[PBEsol] NiCu5, (010) film, about 11 Å thick, with Ag for the outermost Cu: DOS near E_F (about ±0.2 eV) = 0.383 states/eV per atom
[PBE] A15 Mo3Al, neutral vacant Al site (Va_Al), 32-atom cell, Mo-rich (remark: doubtful: it includes the strain energy of another functional's geometry): defect formation enthalpy ΔH_f = 2.5 eV